First-principles data

Ni8As2P (Immm, #71); r2SCAN; Bader partial charge averaged over Ni sites: 0.10 e; Bader partial charge averaged over As sites: -0.23 e; Bader partial charge averaged over P sites: -0.32 e
Sr5Al5Ge (P-6m2); r2SCAN; Bader partial charge averaged over Sr sites: 1.24 e; Bader partial charge averaged over Al sites: -0.78 e; Bader partial charge averaged over Ge sites: -2.32 e
K2Cd2(SO4)3 (P212121); r2SCAN; Bader partial charge averaged over K sites: 0.90 e; Bader partial charge averaged over Cd sites: 1.50 e; Bader partial charge averaged over S sites: 4.08 e; Bader partial charge averaged over O sites: -1.42 e
Ca2InSi (P21/m, #11); r2SCAN; Bader partial charge averaged over Ca sites: 1.37 e; Bader partial charge averaged over In sites: -1.08 e; Bader partial charge averaged over Si sites: -1.65 e
Ba6TeS4 (Cmcm); r2SCAN+rVV10; Bader partial charge averaged over Ba sites: 1.30 e; Bader partial charge averaged over Te sites: -1.49 e; Bader partial charge averaged over S sites: -1.52 e
C4H10N2 (P21/c, #14); r2SCAN+rVV10; Bader partial charge averaged over C sites: 0.36 e; Bader partial charge averaged over H sites: 0.08 e; Bader partial charge averaged over N sites: -1.13 e
Sc2MgSiC (P4/mmm, #123); r2SCAN; Bader partial charge averaged over Sc sites: 1.62 e; Bader partial charge averaged over Mg sites: 1.61 e; Bader partial charge averaged over Si sites: -2.30 e; Bader partial charge averaged over C sites: -2.54 e
In7Se10 (R32, #155); r2SCAN+rVV10; Bader partial charge averaged over In sites: 1.07 e; Bader partial charge averaged over Se sites: -0.75 e
C7H12O10PbS (P-1); r2SCAN+rVV10; Bader partial charge averaged over Pb sites: 1.56 e; Bader partial charge averaged over H sites: 0.50 e; Bader partial charge averaged over C sites: 0.30 e; Bader partial charge averaged over O sites: -1.31 e; Bader partial charge averaged over S sites: 3.37 e
InCrF3 (C2/m); r2SCAN+U+rVV10; Bader partial charge averaged over In sites: 0.83 e; Bader partial charge averaged over Cr sites: 1.61 e; Bader partial charge averaged over F sites: -0.81 e
SrMg3Au2 (P6/mmm, #191); r2SCAN; Bader partial charge averaged over Sr sites: 1.38 e; Bader partial charge averaged over Mg sites: 1.30 e; Bader partial charge averaged over Au sites: -2.64 e
ordered Ba2.5Ca0.5Mg2 (P4/mmm, #123); r2SCAN; Bader partial charge averaged over Ba sites: 0.86 e; Bader partial charge averaged over Ca sites: -0.42 e; Bader partial charge averaged over Mg sites: -0.97 e
Zn2GaAl8 (C2/m); r2SCAN; Bader partial charge averaged over Zn sites: -0.54 e; Bader partial charge averaged over Ga sites: -0.84 e; Bader partial charge averaged over Al sites: 0.24 e
ZrAu5 (C2/m, #12); r2SCAN; Bader partial charge averaged over Zr sites: 1.90 e; Bader partial charge averaged over Au sites: -0.38 e
Ta2VCr3 (R-3m, #166); r2SCAN; Bader partial charge averaged over Ta sites: 0.60 e; Bader partial charge averaged over V sites: 0.32 e; Bader partial charge averaged over Cr sites: -0.51 e
Ca2PmTaO6 (Pc, #7); r2SCAN; Bader partial charge averaged over Ca sites: 1.59 e; Bader partial charge averaged over Pm sites: 2.19 e; Bader partial charge averaged over Ta sites: 2.99 e; Bader partial charge averaged over O sites: -1.39 e